DFT results

At the r²SCAN on HSE06 geometries level, hafnium at the aluminum position complexed with the nitrogen self-interstitial (Hf_Al–N_i) in wurtzite AlN (charge +1, spin 1/2, about C1 symmetry, nucleus: N with 1 N at 1.34 Å, 2 Al at 1.86 to 1.93 Å and 1 Hf at 2.14 Å, part of the defect, 1.34 Å from the atom with the most spin) shows a ¹⁴N quadrupole coupling constant e²qQ/h of -3.24 MHz and a ∫(ρ↑ − ρ↓) dV over the atom's Voronoi cell of 0.267 electrons.